Ta3Si (space group I-4) by DFT-r2SCAN -> mean interband ε″ (800–2500 nm) 45
HfTiAs (space group P4/nmm) by DFT-r2SCAN -> mean interband ε″ (800–2500 nm) 29